First-principles data

We ran ωB97M-V/SMD//B3LYP-D4 on the SiF3-Ge(SiH3)3 cluster model of SiGe at the second transition state of Si–Ge cleavage by F⁻(aq) (3 further explicit waters, etchant at 1 mol/L, associative path; at this point: Si-O forms) and found that its WBI(Si–Ge_leaving) is 0.82, its q_IAO(central Si) is 1.75 e, its charge of the departing Ge atom in the intrinsic atomic orbital basis is -0.37 e and its Si-O WBO (bond being formed) is 0.09.